Compound & Space group & System & Functional & Result \\
\hline
NiAl12 & Im-3 & (001) surface, 7.5 Å film & LDA & WF 4.09 eV \\
hexagonal Hf$_{5}$Si$_{3}$ & P6$_{3}$/mcm, no. 193 & vanadium-for-Si substitution, 1 in 12 & r2SCAN & electronic DOS in a window of about ±0.4 eV centered on the Fermi energy 0.539 states/eV per atom \\